## AlAs, nearest-neighbor Si_Al–v_Al pair, charge -2, Cs symmetry, atom: the defect's Si, with 4 As as neighbours
RPBE at r2SCAN's lattice results
single-atom (Einstein) wavenumber (stiffest axis, with all other atoms held, 64-site cell, one k-point): 349 cm-1

## monoclinic ZrO2 in P21/c, Si on Zr's site next to interstitial O, charge -2, at a 3-fold site of O, C1 symmetry, atom: the defect's Si, with 4 O as neighbours
r2SCAN results
single-atom (Einstein) wavenumber (stiffest axis, with all other atoms held): 649 cm-1
single-atom (Einstein) wavenumber (middle axis, with all other atoms held): 631 cm-1
single-atom (Einstein) wavenumber (softest axis, with all other atoms held): 539 cm-1

## cubic diamond (C), nearest-neighbor N_C–v_C pair, charge -2, nearly C3v symmetry, atom: the defect's N, with 3 C as neighbours
RPBE at r2SCAN's lattice results
single-atom (Einstein) wavenumber (stiffest axis, with all other atoms held): 934 cm-1

## α-Al2O3 in R-3c, nearest-neighbor C_Al–Si_Al pair, charge +1, C3 symmetry, atom: the defect's Si, with 6 O as neighbours
r2SCAN results
single-atom (Einstein) wavenumber (stiffest axis, with all other atoms held): 532 cm-1
single-atom (Einstein) wavenumber (middle axis, with all other atoms held): 531 cm-1
single-atom (Einstein) wavenumber (softest axis, with all other atoms held): 473 cm-1